Computed values

hexagonal gallium mononitride, Be_Ga-F_N complex, q = -1, point group C1, approximately Cs by HSE06 at r2SCAN's lattice → bond length r(F–Be) in the defect centre 1.624 Å